{"formula": "a-Si₃N₄ slab terminated by NH₂ (4.3 nm⁻²) and NH (4.3 nm⁻²)", "case": "reaction Mo(MeCp)(CO)2(NO) → Mo(MeCp)(CO)(NO)* + CO (Mo(MeCp)(CO)2(NO) = dicarbonyl(methylcyclopentadienyl)(nitrosyl)molybdenum) at a full inhibitor layer of acetylacetone (enol) (bound by Hacac + NH2* → C5H7O2* + NH3; 3.4 per nm²), less one molecule per cell,, surface cell area 1.16 nm²", "xc": "r2SCAN+rVV10", "remark": "an unconfirmed saddle; one patch of a glass that a learned potential made; the slab has a lower form", "reacting Mo-N distance at the transition state [Å]": 2.34, "reacting Mo-C distance at the transition state [Å]": 2.53}
{"formula": "clean tungsten (110) surface", "case": "reaction Mo(NtBu)2(NMe2)2 → Mo(NtBu)2(NMe2)* + NMe2* (Mo(NtBu)2(NMe2)2 = bis(tert-butylimido)bis(dimethylamido)molybdenum) at a full inhibitor layer of (dimethylamino)trimethylsilane (bound by SiMe3(NMe2) → SiC5H14N* + ½ H2; 2.0 per nm²), less one molecule per cell,, surface cell area 1.48 nm²", "xc": "r2SCAN+rVV10", "remark": "an unconfirmed saddle; the inhibitors move aside, over an unknown barrier", "reacting Mo-N distance at the transition state [Å]": 2.83, "reacting Mo-W distance at the transition state [Å]": 2.88, "reacting N-W distance at the transition state [Å]": 2.10}